formula & system & theory & remark & result \\
\hline
amorphous indium zinc oxide with an atomic In:Zn ratio of 5:1 & In atom (bonded to 6 O; 2.99 Å from the defect) at interstitial H (charge -1; as a hydroxyl; nearest metals Zn at 2.5 Å, In at 2.6 Å, In at 2.9 Å, In at 2.9 Å and In at 3.0 Å) & r2SCAN meta-GGA & such values missed their lab check, which had only other elements; a learned potential made the glass; it may ionize in a larger cell; metals trap two of the electrons, and in HSE06 such forms are almost never as stable as charge +1 & quadrupole coupling constant C_Q of ¹¹⁵In -234 MHz; η$_Q$ 0.85 \\
amorphous In-Ga oxide (In:Ga = 2:1) & In atom (bonded to 5 O; 2.89 Å from the defect) at interstitial H (charge -1; as H on metal; nearest metals In at 1.8 Å, In at 1.9 Å, In at 2.9 Å, In at 3.0 Å and Ga at 3.7 Å) & HSE06 on r2SCAN geometries & such values missed their lab check, which had only other elements; a learned potential made the glass; usually not the lowest form at this charge; the sign means little, as η is near 1 & quadrupole coupling constant C_Q of ¹¹⁵In -354 MHz \\
amorphous indium zinc oxide with an atomic In:Zn ratio of 2:1 & In atom (bonded to 5 O at 2.04 to 2.30 Å), pristine structure from quench run 3 & LAK on r2SCAN geometries & such values missed their lab check, which had only other elements; a learned potential made the glass & quadrupole coupling constant C_Q of ¹¹⁵In -185 MHz \\